DFT results

tetragonal Co3PdNi2 (P4/mmm, no. 123) / DFT-PBEsol / aggregate shear-wave velocity V_S: 3.330 km s⁻¹ / Debye characteristic temperature from elastic data: 494.4 K
orthorhombic Hf5ZrSi3 (Amm2, no. 38) / PET-MAD-S 1.6 (machine-learned potential) / aggregate shear-wave velocity V_S: 2.668 km s⁻¹ / Debye characteristic temperature from elastic data: 330.8 K